{"compound": "chalcopyrite magnesium germanium diarsenide", "system": "Mg 2p core level, reference: magnesium, in space group 194", "method": "r2SCAN", "binding energy from the valence band top [eV]": 49.41, "binding energy shift [eV]": -0.09, "initial state part of the shift [eV]": -0.84, "screening part of the shift [eV]": 0.75}
{"compound": "magnesium dicarbide", "space_group": "P4_2/mnm", "system": "C 1s core level", "method": "HSE06", "binding energy from the valence band top [eV]": 280.31}